compound & space group & case & functional & remark & result \\
\hline
CoNi2Si6 & P-3m1 & Cu substituting for Ni, 25% Cu & revPBE & - & electronic DOS in a window of about ±0.4 eV centered on the Fermi energy 0.241 states/eV per atom \\
CaCd3Ge & P4/nmm & - & DFT (PBEsol) & - & electronic DOS in a window of about ±0.4 eV centered on the Fermi energy 0.401 states/eV per atom \\
BiRuO3 & R3c & - & DFT (PBEsol) & doubtful & electronic DOS in a window of about ±0.4 eV centered on the Fermi energy 0.577 states/eV per atom \\
SrCu$_5$ & #191 & neutral strontium vacancy (VSr), (0001)-oriented, in-plane biaxial strain of +3%, supercell size 36 atoms & DFT (PBE) & - & electronic DOS in a window of about ±0.4 eV centered on the Fermi energy 0.375 states/eV per atom \\
MnPd$_4$Zn & #11 & - & r2SCAN meta-GGA & not the ground state & electronic DOS in a window of about ±0.4 eV centered on the Fermi energy 0.332 states/eV per atom; spin polarization near E$_F$ -5.75 %; maximum site-projected spin moment 4.155 Bohr magnetons \\
HfTi$_4$N$_5$ & #166 & sulfur substituting for nitrogen (SN) (site 3 of 3), S doping level: 5% & r²SCAN+D3(BJ)-ATM & - & electronic DOS in a window of about ±0.4 eV centered on the Fermi energy 0.383 states/eV per atom \\
PtIn$_2$ & #225 & - & LDA (VWN) & - & electronic DOS in a window of about ±0.4 eV centered on the Fermi energy 0.428 states/eV per atom \\
WTi$_3$N$_4$ & #164 & - & DFT-LDA & - & electronic DOS in a window of about ±0.4 eV centered on the Fermi energy 0.436 states/eV per atom \\
Heusler TiRu$_2$Al & #225 & lithium substituting for ruthenium (LiRu), 1/16 substitution & rev-vdW-DF2 & doubtful & electronic DOS in a window of about ±0.4 eV centered on the Fermi energy 0.621 states/eV per atom \\
CoPt2NiAl4 & Amm2 & Rh substituting for Ni, under +1.5% of biaxial strain in the (001) plane (on the ordered crystal's own axes), 1 in 4 & DFT (PBE) & - & electronic DOS in a window of about ±0.4 eV centered on the Fermi energy 0.483 states/eV per atom \\
BiTaS$_4$ & #187 & - & optB88-vdW & - & electronic DOS in a window of about ±0.4 eV centered on the Fermi energy 0.627 states/eV per atom \\
TaMoS$_4$ & #187 & rhenium substituting for tantalum (ReTa), 1/4 substitution & r2SCAN meta-GGA & - & electronic DOS in a window of about ±0.4 eV centered on the Fermi energy 0.143 states/eV per atom \\
TiPt$_2$S$_2$Se$_4$ & #156 & arsenic substituting for selenium (AsSe) (site 4 of 4), As doping level: 25% & DFT-LDA & - & electronic DOS in a window of about ±0.4 eV centered on the Fermi energy 0.434 states/eV per atom \\
VSnS$_4$ & #10 & aluminum substituting for tin (Al$_{Sn}$), 1/4 substitution & PBE+D3(BJ) & not the ground state & electronic DOS in a window of about ±0.4 eV centered on the Fermi energy 0.445 states/eV per atom; net spin magnetization integrated over the cell 0.000 Bohr magnetons; maximum site-projected spin moment 0.645 Bohr magnetons \\
WTe$_2$ & - & bromine substituting for tellurium (BrTe) (site 1 of 2) in a sheet, Br doping level: 4.17% & DFT (PBE) & - & electronic DOS in a window of about ±0.4 eV centered on the Fermi energy 0.216 states/eV per atom \\
Ti$_2$WMoSi$_4$ & #25 & biaxially strained by +1.5% in the ordered crystal's own (001) plane & DFT (PBE) & - & electronic DOS in a window of about ±0.4 eV centered on the Fermi energy 0.449 states/eV per atom \\